Simulation summary

tetragonal Hf3Rh4Al in P4/mmm by r2SCAN meta-GGA => average volume per atom 16.4 A^3/atom
orthorhombic LaCoH4 in Cmcm by r2SCAN meta-GGA => average volume per atom 9.6 A^3/atom
orthorhombic Ni2PdB in Cmcm by r2SCAN meta-GGA => average volume per atom 10.3 A^3/atom
monoclinic Cs4Re6S13 in C2/c by r2SCAN+rVV10 => formation energy from the elements -0.93 eV per atom
triclinic La6TcBr10 in P-1 by HSE06 hybrid DFT => maximum absolute local magnetic moment on Tc (atomic-sphere integration) 0.26 Bohr magnetons, maximum absolute local magnetic moment on La (atomic-sphere integration) 0.15 Bohr magnetons
NiRhSi in P4/nmm by r2SCAN meta-GGA => small-sphere absorption in water over the 400–700 nm range 14 μm²/μm³, small-sphere absorption in water over the 700–1350 nm range 6.4 μm²/μm³
tetragonal SrAg8Al4 in I4/mmm by r2SCAN meta-GGA => mean interband ε″ (800–2500 nm) 43
orthorhombic Sc4B3C4 in Cmmm by r2SCAN meta-GGA => imaginary part of the interband dielectric function at 0.5 eV 20, imaginary part of the interband dielectric function at 0.75 eV 16, imaginary part of the interband dielectric function at 1 eV 12, imaginary part of the interband dielectric function at 1.25 eV 9.8, imaginary part of the interband dielectric function at 1.5 eV 9.1, imaginary part of the interband dielectric function at 2 eV 8.8
tetragonal Ca2NiCu3Ge4 in P-4m2 by r2SCAN meta-GGA => reflectance trough wavelength 450 nm, reflectance at the dip 37 %
monoclinic RbSeO2Cl in P21/m by r2SCAN meta-GGA => average volume per atom 24.1 A^3/atom
monoclinic Y6InSi2Se3 in C2/m by r2SCAN+rVV10 => average volume per atom 25.1 A^3/atom
rhombohedral copper metagermanate (CuGeO3) in R-3 by r2SCAN meta-GGA => n-type DOS effective mass 5.4 m0, conduction band effective density of states N_c at 300 K 3.1e+20 cm⁻³, energy difference from the first conduction band to the next with the same spin 0.00 eV, hole mass 27 m0, density-of-states mass m_d* for holes 12 m0, N_V (300 K) 1.1e+21 cm⁻³